DFT results

formula  system  functional  remark  reaction energy for filling the oxygen vacancy with ½Cl2 (charge state 0 → +1, Fermi level at the CBM, negative if favorable) [eV]  reaction energy for filling the oxygen vacancy with ½Cl2 (charge state +2 → +1, Fermi level at the CBM, negative if favorable) [eV]
Cl on O's site in amorphous InGaZnO4 of low density (5.24 g/cm³)  at an O site originally bonded to Ga at 1.86 Å, Ga at 1.90 Å, Zn at 2.03 Å, Zn at 2.27 Å  HSE06 hybrid DFT  a learned potential made the glass; not checked against measurements; one site in one model  -1.99  -1.59